First-principles data

| compound | space group | case | functional | remark | result | lab value |
|---|---|---|---|---|---|---|
| PbSiGe2 | R3m | (11-20) surface, 12.7 Å film | GGA-PBE | - | surface energy 0.54 J/m2 | - |
| (010)-oriented AlInCu2O4 surface | C2/m, #12 | 4.6 Å slab | GGA-PBE | - | electron affinity 4.39 eV | - |
| ordered WS1.5Se0.5 | P3m1, #156 | neutral oxygen at an interstitial site, calculated in a cell of 24 atoms | PBE+D3(BJ) | - | largest shift of a host atom 1.417 Å | - |
| (11-20)-oriented MgCaGe2Si2 surface | R3m, #160 | 3.8 Å slab | GGA-PBEsol | - | mean distance to the nearest neighbour 2.526 Å; distance between the film's outermost nuclei 2.363 Å; shortest distance between two atoms 2.293 Å | - |
| Al4GaInAs4Sb2 | Cm, #8 | - | PW91 | - | hole mass (harmonic mean over directions) 0.328 m_e | - |
| (101)-oriented Cu2SrAs2 surface | I4/mmm, #139 | 11.6 Å slab | RPBE | doubtful: it includes the strain energy of another functional's geometry | surface energy 0.51 J/m2 | - |
| 1T-tin diselenide | - | sheet, 1L | HSEsol | - | theoretical band gap 1.37 eV | bulk SnSe2 (P-3m1): band gap = 1.02 eV |
| ordered Ge0.5Sn0.5O2 | C2, #5 | - | LAK | doubtful: it includes the strain energy of another functional's geometry | formation energy -1.66 eV/atom | - |